DFT-r2SCAN run on CaLu4N4O (space group P4/nmm) finished: shear elastic modulus = 135.2 GPa, elastic modulus = 320 GPa
r2SCAN+rVV10 run on CdCu2SnTe4 (space group I-4) finished: volumetric mass density = 6.07 g/cc, energy relative to competing phases = 15 meV atom⁻¹, cohesive energy (E_coh) = 3.12 eV per atom; vs observed: CdCu2SnTe4 (monoclinic): density 6.14 g/cm³
r2SCAN+U run on Mn2Na3O5 (space group P-1) finished: net magnetic moment μ = 0.00 μB per atom
r2SCAN+rVV10 run on Li13N3S2 (space group Amm2) finished: V/N = 10.7 Å³/atom
r2SCAN+rVV10 run on Cl5RbSn2 (space group I4/mcm) finished: volumetric mass density = 3.70 g/cc, energy relative to competing phases = -16 meV atom⁻¹, cohesive energy (E_coh) = 3.32 eV per atom
DFT-r2SCAN run on CdMgN6Re3 (space group R3) finished: net magnetic moment μ = 0.00 μB per atom
DFT-r2SCAN run on BCMn3 (space group Cmcm) finished: calculated electronic band gap = 0.00 eV
DFT-HSE06 run on CCaO3 (space group P21/m) finished: calculated minimum vertical gap between the valence and conduction bands = 6.54 eV
r2SCAN+rVV10 run on Ca4Sb3 (space group I-43d), nonmagnetic calculation finished: volumetric mass density = 4.17 g/cc, cohesive energy (E_coh) = 3.65 eV per atom, electronic density of states at the Fermi level N(E_F) = 0.739 per eV per atom
r2SCAN+U run on F6GaNi (space group R-3) finished: V/N = 11.4 Å³/atom
PBE0 run on C2F3KO3 (space group Cm) finished: enthalpy of formation = -1.81 eV per atom
DFT-r2SCAN run on FeLa2N3 (space group Immm) finished: volumetric mass density = 6.97 g/cc, energy relative to competing phases = -135 meV atom⁻¹, cohesive energy (E_coh) = 5.68 eV per atom
r2SCAN+rVV10 run on Br5Cu4Tl (space group P3m1) finished: shear elastic modulus = 9 GPa, elastic modulus = 26 GPa
DFT-r2SCAN run on FeCu (space group P4/mmm) finished: V/N = 11.8 Å³/atom
r2SCAN+D4 run on I3PS (space group Pnma) finished: volumetric mass density = 3.75 g/cc, energy relative to competing phases = 20 meV atom⁻¹
DFT-r2SCAN run on EuMnO2 (space group P4/mmm) finished: net magnetic moment μ = 0.76 μB per atom
r2SCAN+rVV10 run on BiTeTh (space group P4/nmm) finished: compression modulus = 73 GPa
r2SCAN+rVV10 run on F3Li2NaO3W (space group P21/m) finished: V/N = 11.4 Å³/atom
DFT-HSE06 run on AsBeLi (space group P4/nmm) finished: calculated minimum vertical gap between the valence and conduction bands = 1.91 eV, volumetric mass density = 3.52 g/cc, energy relative to competing phases = -125 meV atom⁻¹; vs observed: density 3.41 g/cm³ (ZrSiS type, single crystal)
the RPA on formation and cohesion (on PBE's orbitals) run on wurtzite AlN (space group P63mc) finished: RPA-calculated E_form = -1.56 eV per atom, RPA atomization energy per atom = 5.61 eV per atom; vs observed: formation enthalpy -76.5 kcal/mol (298 K), cohesive energy 266 kcal/mol (atomization energy per formula unit)
DFT-r2SCAN run on AgF6Rb2 (space group I4/mmm) finished: enthalpy of formation = -2.01 eV per atom
DFT-r2SCAN run on Ba2Na2O5Zr (space group P4/mmm) finished: volumetric mass density = 5.01 g/cc, energy relative to competing phases = 113 meV atom⁻¹, cohesive energy (E_coh) = 5.29 eV per atom
DFT-r2SCAN run on B4Nb2NiZr (space group Pmmm) finished: net magnetic moment μ = 0.00 μB per atom
DFT-PBE run on BC4W3 (space group R3m) finished: enthalpy of formation = 0.18 eV per atom